{"formula": "rutile GeO2 (P42/mnm) doped with Mo on 2.08% of the Ge sites (7.5×10²⁰ cm⁻³)", "case": "without spin-orbit coupling, periodic arrangement of neutral dopant atoms, undoped bulk r2SCAN cell dimensions", "xc": "LAK on r2SCAN geometries", "remark": "not checked against measurements", "theoretical mean energy of the lowest majority-spin Mo d level in the gap (above the valence band edge) [eV]": 0.89, "theoretical bottom of the lowest majority-spin Mo d level in the gap (above the valence band edge) [eV]": 0.89, "theoretical top of the lowest majority-spin Mo d level in the gap (above the valence band edge) [eV]": 0.90, "filling of the lowest majority-spin Mo d level in the gap [%]": 100, "share on Mo of the lowest majority-spin Mo d level in the gap [%]": 80}